Calculated properties

[DFT (r2SCAN)] SmAuAs2 (Cmce, no. 64): mean interband ε2 from 800 to 2500 nm = 15
[DFT (r2SCAN)] YRu2Ge2 (I4/mmm): mean interband ε2 from 800 to 2500 nm = 21
[DFT (r2SCAN)] CaYZn2 (P4/mmm, no. 123): mean interband ε2 from 800 to 2500 nm = 29
[DFT (r2SCAN)] LaRuZn2 (Pnma): mean interband ε2 from 800 to 2500 nm = 27
[DFT (r2SCAN)] CaRuIrC2 (I-4m2, no. 119): mean interband ε2 from 800 to 2500 nm = 11
[DFT (r2SCAN)] La2Ni3PdSi4 (P-4m2): mean interband ε2 from 800 to 2500 nm = 28
[DFT (r2SCAN)] NiAlSi (R-3m): mean interband ε2 from 800 to 2500 nm = 23
[DFT (r2SCAN)] Pd8Bi (I4/mmm): mean interband ε2 from 800 to 2500 nm = 58
[DFT (r2SCAN)] Hf2GeAs (R-3m): mean interband ε2 from 800 to 2500 nm = 8.1
[DFT (r2SCAN)] YPdGe3 (Cmmm, no. 65): mean interband ε2 from 800 to 2500 nm = 30
[DFT (r2SCAN)] HfPt2Zn (I4/mmm, no. 139): mean interband ε2 from 800 to 2500 nm = 37
[DFT (r2SCAN)] Hf5Sn3Ge (P63/mcm, no. 193): mean interband ε2 from 800 to 2500 nm = 25
[DFT (r2SCAN)] ScPd6Si4 (P-6m2, no. 187): mean interband ε2 from 800 to 2500 nm = 32
[DFT (r2SCAN)] LaCo2Al5 (Immm, no. 71): mean interband ε2 from 800 to 2500 nm = 31
[DFT (r2SCAN)] Sc2Ti3Si4 (P21/c, no. 14): mean interband ε2 from 800 to 2500 nm = 32
[DFT (r2SCAN)] Li3Ac2InPb4 (P-4m2, no. 115): mean interband ε2 from 800 to 2500 nm = 18
[DFT (r2SCAN)] HfZrPdAu (P4mm, no. 99): mean interband ε2 from 800 to 2500 nm = 33
[DFT (r2SCAN)] Sc3PtGa2AlGe2 (Amm2): mean interband ε2 from 800 to 2500 nm = 21
[DFT (r2SCAN)] Sr3Pt4Ge2 (C2/m, no. 12): mean interband ε2 from 800 to 2500 nm = 26
[DFT (r2SCAN)] Mg2Pd3Au3 (Pmmm): mean interband ε2 from 800 to 2500 nm = 30
[DFT (r2SCAN)] BaRhIn (P21/c): mean interband ε2 from 800 to 2500 nm = 26
[DFT (r2SCAN)] Sn5AsP4 (Immm): mean interband ε2 from 800 to 2500 nm = 1.7
[DFT (r2SCAN)] CoPt3 (Pmmm): mean interband ε2 from 800 to 2500 nm = 63
[DFT (r2SCAN)] Zr2MnAg (P4/mmm, no. 123): mean interband ε2 from 800 to 2500 nm = 28